Simulation summary

We ran LDA on Ga substituting for Al in Hf3RhCu2Al3 [P31m] (1 in 9) and found that its density of states within about 0.4 eV of the Fermi level is 0.669 states/eV per atom.
We ran HSEsol on NbTi5C6 [P2/m] and found that its density of states within about 0.4 eV of the Fermi level is 0.160 states/eV per atom.
When TiV2Ir [P4_2/mmc] is calculated with r2SCAN+SOC, the density of states within about 0.4 eV of the Fermi level is 0.794 states/eV per atom.
When Si_Ga in Y3GaO [Cmcm] (1/6 substitution) is calculated with r2SCAN-L, the density of states within about 0.4 eV of the Fermi level is 0.720 states/eV per atom.
When a neutral Ge-on-Ru antisite in WRu3Ge4 [R3] (32-atom cell) is calculated with HSE, the density of states within about 0.4 eV of the Fermi level is 0.359 states/eV per atom.
We ran HISS on Ta substituting for Ag in Ti2Ag [I4/mmm] (1 in 9) and found that its density of states within about 0.4 eV of the Fermi level is 0.378 states/eV per atom.
When ordered Sn1.5Ge3.5C [Cm] is calculated with GGA-PBEsol, the density of states within about 0.4 eV of the Fermi level is 0.195 states/eV per atom.
When a neutral Ni vacancy in VNi [P4/nmm] (32-atom cell) is calculated with BLYP, the density of states within about 0.4 eV of the Fermi level is 1.005 states/eV per atom.
We ran HSE on neutral v_Ti (12-fold site) in Ti3B2 [P4/mbm] (30 atoms per supercell) and found that its density of states within about 0.4 eV of the Fermi level is 0.624 states/eV per atom.
We ran rVV10 on neutral v_S (site 6 of 6) in Mo3SnS6Se2 [P3m1] (36 atoms per supercell) and found that its density of states within about 0.4 eV of the Fermi level is 0.168 states/eV per atom.
When Ag_Mg in Mg4IrCu [I422] (1/32 substitution) is calculated with BLYP, the density of states within about 0.4 eV of the Fermi level is 0.276 states/eV per atom.
We ran HSE on N_C (site 2 of 7) in TiHf5NbC7 [Cm] (1/21 substitution) and found that its density of states within about 0.4 eV of the Fermi level is 0.151 states/eV per atom.
We ran vdW-DF3-opt2 on TaNbNi4Cu2 [Pmm2] and found that its density of states within about 0.4 eV of the Fermi level is 0.613 states/eV per atom.
When TaNb2Mo8 [C2/m] is calculated with r²SCAN, the density of states within about 0.4 eV of the Fermi level is 0.503 states/eV per atom.
When Si_Al (site 1 of 3) in AgAl5 [P-3m1] (1/20 substitution) is calculated with HSE, the density of states within about 0.4 eV of the Fermi level is 0.342 states/eV per atom.
We ran SOGGA on In_Au in YNiAu [P2_1/c] (1/8 substitution) and found that its density of states within about 0.4 eV of the Fermi level is 0.692 states/eV per atom.